{"formula": "bare, unpassivated (0001) surface of the α polymorph of Al2O3", "case": "I atom (bonded to Al of the surface; one of 2 alike) of reacted SiH2I2 (split into SiH (on O), H (on Al) and 2 × I (on Al)), θ = 0.73 nm⁻²", "xc": "r2SCAN on r2SCAN+rVV10 geometries", "remark": "other products may be lower", "Q_Bader of I (ground state) [e]": -0.76, "QTAIM charge of I in the presence of the core hole, including the hole's charge [e]": 0.07, "Bader electrons gained by the adsorbate upon core-hole creation (overestimates the charge transfer)": 0.16}
{"formula": "clean TiN(100)", "case": "I atom (bonded to C, and to Ti of the surface) of intact adsorbed EtI, θ = 0.86 nm⁻²", "xc": "r2SCAN on r2SCAN+rVV10 geometries", "Q_Bader of I (ground state) [e]": -0.06, "QTAIM charge of I in the presence of the core hole, including the hole's charge [e]": 0.11, "Bader electrons gained by the adsorbate upon core-hole creation (overestimates the charge transfer)": 0.99}
{"formula": "Ru(0001), with a quarter layer of O in hcp hollows (2×2)", "case": "I atom (bonded to C, and to Ru of the surface) of intact adsorbed EtI, coverage 0.99 per nm²", "xc": "r2SCAN on r2SCAN+rVV10 geometries", "Q_Bader of I (ground state) [e]": 0.12, "QTAIM charge of I in the presence of the core hole, including the hole's charge [e]": 0.33, "Bader electrons gained by the adsorbate upon core-hole creation (overestimates the charge transfer)": 0.69}
{"formula": "clean (100) surface of silicon with p(2×2) ordering of buckled dimers", "case": "I atom (bonded to Hf; one of 2 alike) of intact adsorbed HfI4, θ = 0.85 nm⁻²", "xc": "r2SCAN on r2SCAN+rVV10 geometries", "Q_Bader of I (ground state) [e]": -0.52, "QTAIM charge of I in the presence of the core hole, including the hole's charge [e]": 0.09, "Bader electrons gained by the adsorbate upon core-hole creation (overestimates the charge transfer)": 0.37}
{"formula": "CuAl2 (copper dialuminide)", "sg": "I4/mcm", "case": "I_i diffusion, migration through the Al site with I kicking out its occupant, at the energy maximum of the 3D diffusion pathway, I adjacent to 4 Cu and 5 Al, off-lattice host Al", "xc": "r2SCAN", "Bader charge on I [e]": -0.80, "I Bader volume [Å³]": 27.4}
{"formula": "OH-terminated α-cristobalite SiO2(101) bearing 4.9 single Si–OH groups per square nanometer", "case": "I atom (in H2ISi; bonded to Si; accepting an H bond from O) of the adsorbed product of the step O-H* + SiH2I2 → O-SiH2I* + HI, θ = 0.61 nm⁻²", "xc": "r2SCAN on r2SCAN+rVV10 geometries", "remark": "the product may have lower forms", "Q_Bader of I (ground state) [e]": -0.60, "QTAIM charge of I in the presence of the core hole, including the hole's charge [e]": 0.13, "Bader electrons gained by the adsorbate upon core-hole creation (overestimates the charge transfer)": 0.12}
{"formula": "0.5 ML O(3-fold hollow)/Mo(110)-(2×1)", "case": "I atom (bonded to C, and to 2 Mo of the surface) of intact adsorbed EtI, θ = 0.89 nm⁻²", "xc": "r2SCAN on r2SCAN+rVV10 geometries", "Q_Bader of I (ground state) [e]": 0.05, "QTAIM charge of I in the presence of the core hole, including the hole's charge [e]": 0.28, "Bader electrons gained by the adsorbate upon core-hole creation (overestimates the charge transfer)": 0.71}
{"formula": "gaseous antimony triiodide (SbI3)", "case": "I atom (bonded to Sb; one of 3 alike), molecule in vacuo", "xc": "r2SCAN on r2SCAN+rVV10 geometries", "Q_Bader of I (ground state) [e]": -0.32, "QTAIM charge of I in the presence of the core hole, including the hole's charge [e]": 0.21}
{"formula": "β-Si3N4(0001) with 6.0 NH2 and 6.0 NH per nm²", "case": "I atom (bonded to Si; accepting an H bond from N) of intact adsorbed SiH2I2, coverage 0.67 per nm²", "xc": "r2SCAN on r2SCAN+rVV10 geometries", "Q_Bader of I (ground state) [e]": -0.63, "QTAIM charge of I in the presence of the core hole, including the hole's charge [e]": 0.08, "Bader electrons gained by the adsorbate upon core-hole creation (overestimates the charge transfer)": 0.12}
{"formula": "bare Cu(111)", "case": "I atom (bonded to 3 Cu of the surface; one of 4 alike) of reacted SnI4 (split into I2Sn (on Cu) and 2 × I (on Cu)), coverage 1.14 per nm²", "xc": "r2SCAN on r2SCAN+rVV10 geometries", "remark": "other products may be lower", "Q_Bader of I (ground state) [e]": -0.35, "QTAIM charge of I in the presence of the core hole, including the hole's charge [e]": 0.03, "Bader electrons gained by the adsorbate upon core-hole creation (overestimates the charge transfer)": 0.76, "range of initial-state I 3d5/2 core-level shifts among like atoms (max − min) [eV]": 0.21}
{"formula": "clean NiAl(110)", "case": "I atom (bonded to Si; one of 3 alike) of intact adsorbed SiI4, θ = 1.08 nm⁻²", "xc": "r2SCAN on r2SCAN+rVV10 geometries", "remark": "at best metastable, as a reacted form is lower", "Q_Bader of I (ground state) [e]": -0.47, "QTAIM charge of I in the presence of the core hole, including the hole's charge [e]": 0.03, "Bader electrons gained by the adsorbate upon core-hole creation (overestimates the charge transfer)": 0.85}
{"formula": "Ir(111) with a quarter monolayer of O adsorbed at fcc hollows in a (2×2) pattern", "case": "I atom (bonded to Si) of intact adsorbed SiH2I2, θ = 0.98 nm⁻²", "xc": "r2SCAN on r2SCAN+rVV10 geometries", "remark": "at best metastable, as a reacted form is lower; a charge-transfer final state, so the main line may lie higher", "QTAIM charge of I in the presence of the core hole, including the hole's charge [e]": 0.04, "Bader electrons gained by the adsorbate upon core-hole creation (overestimates the charge transfer)": 0.57}
{"formula": "bare Ge(100), with buckled dimers (p(2×2))", "case": "I atom (in H2ISi; bonded to Si, and to Ge of the surface) of reacted SiH2I2 (split into H2ISi (on Ge) and I (on Ge)), coverage 0.78 per nm²", "xc": "r2SCAN on r2SCAN+rVV10 geometries", "remark": "other products may be lower", "Q_Bader of I (ground state) [e]": -0.43, "QTAIM charge of I in the presence of the core hole, including the hole's charge [e]": 0.09, "Bader electrons gained by the adsorbate upon core-hole creation (overestimates the charge transfer)": 0.43}